Computed values

Compound; Case; Functional; Result
(101)-oriented alpha-cristobalite SiO2 with a silanol number of 4.9 OH/nm2 (all single silanols); "reaction O-Mg(C5H5)* + H2O2 → O-Mg(OOH)* + CpH (co-reactant's ligand exchange; following O-H* + MgCp2 → O-Mg(C5H5)* + CpH; the grafted Mg is bonded to one O and one OH of the surface), 1.63 nm² cell"; r²SCAN+rVV10; "H-C distance at the transition state (a bond that the reaction forms) 1.34 Å; Mg-O distance at the transition state (a bond that the reaction forms) 2.01 Å; O-H distance at the transition state (a bond that the reaction breaks) 1.31 Å; Mg-C distance at the transition state (a bond that the reaction breaks, shortest of 5) 2.37 Å; Mg-C distance at the transition state (a bond that the reaction breaks, longest of 5) 3.08 Å; lower bound on the transition state's imaginary frequency 767 cm-1"
hydroxylated monoclinic HfO2(001) surface bearing 7.6 bridging OH per nm²; "reaction O-AlEt2* + H2O → O-AlEt(OH)* + C2H6 (co-reactant's ligand exchange; following O-H* + AlEt3 → O-AlEt2* + C2H6; the grafted Al is bonded to two O of the surface), 1.06 nm² cell"; r²SCAN+rVV10; "H-C distance at the transition state (a bond that the reaction forms) 1.34 Å; Al-O distance at the transition state (a bond that the reaction forms) 2.78 Å; O-H distance at the transition state (a bond that the reaction breaks) 1.31 Å; Al-C distance at the transition state (a bond that the reaction breaks) 2.14 Å; lower bound on the transition state's imaginary frequency 919 cm-1"